Calculated properties

[RPBE] P substituting for Ru at the Σ3 (112)[1-10] symmetric tilt grain boundary in CsCl-type RuAl, one solute atom per 0.87 nm² (remark: not checked against measurements): free-surface minus interface segregation energy per solute atom (Rice-Wang, negative = embrittling), with the most stable site on either fracture surface = -3.06 eV
[r²SCAN] P at the Σ9 (114)[1-10] symmetric tilt grain boundary in bcc W, one solute atom per 0.85 nm² (remark: only its sign was checked against measurements): free-surface minus interface segregation energy per solute atom (Rice-Wang, negative = embrittling), with the most stable site on either fracture surface = -1.48 eV, segregation-induced change in ideal work of fracture per unit area, solute at its most stable site on either fracture surface = -0.28 J/m^2
[RPBE] arsenic on Si sites in the tetragonal MoSi2(110) / Ti-terminated TiN(111) coincidence interface, one solute per 0.71 nm² of interface, lattice-matched at 4:9 surface cells with a 0.1° twist, mismatch strain of 0.9% and 0.6% taken up by TiN (remark: the same calculation in r2SCAN missed its lab check; an idealized interface, with no sites tried inside the TiN; the conductor would break within itself first): solute-induced change in the work of separation per solute atom in the Rice-Wang model, solute on the MoSi2 side after fracture (negative = embrittling) = -0.56 eV
[r²SCAN] Mg at the Al/TiN coincidence phase boundary with (111) planes facing each other and Ti-terminated TiN, one solute per 0.90 nm² of interface, lattice-matched at 13:12 surface cells with a 16.1° twist, mismatch strain of -1.7% and -1.7% taken up by TiN (remark: this method missed its lab check; an idealized interface, with no sites tried inside the TiN; the fracture surfaces are metastable; the conductor would break within itself first): solute-induced change in the work of separation per solute atom in the Rice-Wang model, solute on the Al side after fracture (negative = embrittling) = -0.77 eV, Δ(2γ_int), solute on the Al fracture surface = -0.14 J/m^2
[PBEsol] Sn-doped Cu(111)/bcc Ta(110) coincidence interface, 0.78 nm² of interface per solute atom, supercell with 14:10 surface cells, rotation angle 10.2°, in-plane strains in Ta of 3.1% and -2.7% (remark: the same calculation in r2SCAN missed its lab check; an idealized interface, with no sites tried inside the Ta; the conductor would break within itself first): solute-induced change in the work of separation per solute atom in the Rice-Wang model, solute on the Ta side after fracture (negative = embrittling) = -0.64 eV
[RPBE] H at the [1-10] Σ19 (116) symmetric tilt grain boundary in bcc Mo, one solute per 0.61 nm² of boundary area (remark: only its sign in r2SCAN was checked against measurements): change in Griffith work of interfacial separation per solute atom (Rice-Wang, negative if embrittling), solute kept at the site where cleavage finds it = -0.32 eV
[r²SCAN] manganese at the coincidence-lattice interface of ruthenium (0001) with the titanium-terminated (111) face of TiN, one solute per 1.01 nm² of interface, lattice-matched at 16:13 surface cells with a 13.9° twist, mismatch strain of 0.3% and 0.3% taken up by TiN (remark: this method missed its lab check; an idealized interface, with no sites tried inside the TiN; the conductor would break within itself first): solute-induced change in the work of separation per solute atom in the Rice-Wang model, solute on the Ru side after fracture (negative = embrittling) = -0.58 eV, Δ(2γ_int), solute on the Ru fracture surface = -0.09 J/m^2
[r²SCAN] F-doped (11-22)[1-100] symmetric tilt GB in hcp Ru, one solute per 0.95 nm² of boundary area (remark: only its sign was checked against measurements; the host has moments that may be an artifact): change in Griffith work of interfacial separation per solute atom (Rice-Wang, negative if embrittling), solute kept at the site where cleavage finds it = -3.86 eV, change in the Griffith work of interfacial separation due to the solute (solute left at the site where cleavage finds it) = -0.65 J/m^2